First-principles data

| Compound | Symmetry | Functional | Result |
|---|---|---|---|
| K₃Ca₂PaS₆ | C2/m, monoclinic | r2SCAN+rVV10 | electric field gradient V_zz at Ca 0.94 ×10²¹ V/m²; Ca quadrupolar asymmetry parameter η_Q 0.09; magnitude of C_Q(Ca) 0.932 MHz; highest nuclear quadrupole resonance frequency of calcium 0.200 MHz; electric field gradient V_zz at Pa 8.27 ×10²¹ V/m²; Pa quadrupolar asymmetry parameter η_Q 0.03 |
| Sr₄MnTi₃O₁₂ | Im-3m, cubic | r2SCAN+U | electric field gradient V_zz at Sr -0.74 ×10²¹ V/m²; Sr quadrupolar asymmetry parameter η_Q 0.00; magnitude of C_Q(Sr) 5.47 MHz; highest nuclear quadrupole resonance frequency of strontium 0.911 MHz; electric field gradient V_zz at Mn 0.007 ×10²¹ V/m²; Mn quadrupolar asymmetry parameter η_Q 0.08 |
| La₂OSeF₂ | R-3m, rhombohedral | DFT (r2SCAN) | electric field gradient V_zz at O -1.67 ×10²¹ V/m²; O quadrupolar asymmetry parameter η_Q 0.00; magnitude of C_Q(O) 1.03 MHz; highest nuclear quadrupole resonance frequency of oxygen 0.310 MHz; electric field gradient V_zz at Se 1.69 ×10²¹ V/m²; Se quadrupolar asymmetry parameter η_Q 0.00 |
| Ca4AgInN2 | Amm2 | DFT (r2SCAN) | electric field gradient V_zz at Ag -12.1 ×10²¹ V/m²; Ag quadrupolar asymmetry parameter η_Q 0.39; electric field gradient V_zz at In 11.6 ×10²¹ V/m²; In quadrupolar asymmetry parameter η_Q 0.16; magnitude of C_Q(In) 217 MHz; highest nuclear quadrupole resonance frequency of indium 36.1 MHz |
| Sc₈GaS₄ | I4/m, tetragonal | DFT (r2SCAN) | electric field gradient V_zz at Ga 1.44 ×10²¹ V/m²; Ga quadrupolar asymmetry parameter η_Q 0.00; magnitude of C_Q(Ga) 5.93 MHz; highest nuclear quadrupole resonance frequency of gallium 2.97 MHz; electric field gradient V_zz at S 1.36 ×10²¹ V/m²; S quadrupolar asymmetry parameter η_Q 0.54 |
| Rh(SO4)F | P-1 | DFT (r2SCAN) | electric field gradient V_zz at S -1.00 ×10²¹ V/m²; S quadrupolar asymmetry parameter η_Q 0.74; magnitude of C_Q(S) 1.67 MHz; highest nuclear quadrupole resonance frequency of sulfur 0.909 MHz; electric field gradient V_zz at F 18.4 ×10²¹ V/m²; F quadrupolar asymmetry parameter η_Q 0.75 |
| Bi2ZnTiO6 | I4mm | DFT (r2SCAN) | electric field gradient V_zz at Bi -20.3 ×10²¹ V/m²; Bi quadrupolar asymmetry parameter η_Q 0.68; magnitude of C_Q(Bi) 207 MHz; highest nuclear quadrupole resonance frequency of bismuth 33.2 MHz; electric field gradient V_zz at Zn -5.86 ×10²¹ V/m²; Zn quadrupolar asymmetry parameter η_Q 0.00 |
| Pd₃PtAg₃ | R-3, rhombohedral | DFT (r2SCAN) | electric field gradient V_zz at Pd -1.18 ×10²¹ V/m²; Pd quadrupolar asymmetry parameter η_Q 0.83; magnitude of C_Q(Pd) 18.8 MHz; highest nuclear quadrupole resonance frequency of palladium 5.10 MHz; electric field gradient V_zz at Ag 2.34 ×10²¹ V/m²; Ag quadrupolar asymmetry parameter η_Q 0.87 |
| NiPdPtCu | I-4m2, tetragonal | DFT (r2SCAN) | electric field gradient V_zz at Ni 4.57 ×10²¹ V/m²; Ni quadrupolar asymmetry parameter η_Q 0.00; magnitude of C_Q(Ni) 17.9 MHz; highest nuclear quadrupole resonance frequency of nickel 8.95 MHz; electric field gradient V_zz at Pd 2.79 ×10²¹ V/m²; Pd quadrupolar asymmetry parameter η_Q 0.00 |
| C₁₃H₁₇NO₄ | P-1, triclinic | r2SCAN+rVV10 | electric field gradient V_zz at N -9.81 ×10²¹ V/m²; N quadrupolar asymmetry parameter η_Q 0.26; magnitude of C_Q(N) 4.85 MHz; highest nuclear quadrupole resonance frequency of nitrogen 3.96 MHz |
| LiAgNpCl₆ | P-31c, trigonal | r2SCAN+U | electric field gradient V_zz at Cl 5.98 ×10²¹ V/m²; Cl quadrupolar asymmetry parameter η_Q 0.94; magnitude of C_Q(Cl) 11.8 MHz; highest nuclear quadrupole resonance frequency of chlorine 6.73 MHz |
| Cs2Se | Pnma | r2SCAN+rVV10 | electric field gradient V_zz at Se 1.65 ×10²¹ V/m²; Se quadrupolar asymmetry parameter η_Q 0.59 |